r2SCAN on HSE06 geometries predicts that Si on Zr's site next to a vacancy of O in monoclinic ZrO2 (space group P21/c) (charge +1, spin 1/2, on the O site with 3 Zr at a mean 2.09 Å, about C1 symmetry, nucleus: Zr with 6 O at 2.03 to 2.29 Å, with the most spin) (remark: not checked against measurements; this charge is never the stable one) has a C$_{Q}$(⁹¹Zr) of -48.7 MHz.